Simulation summary

| formula | case | method | remark | Bader charge of Hf (ground state) [e] | Bader charge of Hf (with the core hole, counting its charge) [e] |
|---|---|---|---|---|---|
| aminated monoclinic HfO2(001), with 3.8 bridging NH2 and 3.8 bridging OH per nm² | surface Hf atom (bonded to 5 O and N, and to O of the adsorbate; 1.1 Å below the adsorbate-free surface's top heavy atom) beside intact adsorbed O3, coverage 0.95 per nm² | r2SCAN on r2SCAN+rVV10 geometries | the surface is metastable, as it has a lower form; at best metastable, as a reacted form is lower; a bond of the surface opens | 2.60 | 2.72 |